Calculated properties

Q: What does r2SCAN meta-GGA give for H interstitial in 1:1:1 (In:Ga:Mg) amorphous In-Ga-Mg oxide (defect charge -1, H bridging two In at 1.82 and 2.07 Å, H to nearest O 2.56 Å) (remark: a learned potential made the glass; this method's wavenumbers just missed their lab check)?
A: The harmonic ν_max of H is 1562 cm-1 and the net atomic charge of H from Bader analysis is -0.46 e.